formula	space group	system	theory	result
Pd-Ni compound PdNi	C2/m, no. 12	(001)-oriented surface, 17.3 Å slab	PBEsol	magnetic moment 0.52 μB/atom
Cd2ZnSe3	P3m1	(11-20) surface, 6.3 Å film	PBEsol	ionization potential 5.65 eV